| crystal | symmetry | functional | remark | E<sub>form</sub> [eV/atom] |
|---|---|---|---|---|
| CuPt-ordered GaP<sub>0.5</sub>As<sub>0.5</sub> | R3m, no. 160 | DFT-PBEsol | doubtful: it includes the strain energy of another functional's geometry | -0.34 |
| Ga<sub>2</sub>NP | P3m1, no. 156 | PET-MAD-S 1.6 (machine-learned potential) | - | -0.31 |
| ordered Sb<sub>2</sub>S<sub>1.5</sub>Te<sub>1.5</sub> | C2/m, no. 12 | r2SCAN+D3(BJ) | doubtful: it includes the strain energy of another functional's geometry | -0.17 |
| Al<sub>6</sub>CuPt<sub>2</sub>Ti<sub>3</sub> | Imm2, no. 44 | PET-OMAD-S (machine-learned potential) | - | -0.60 |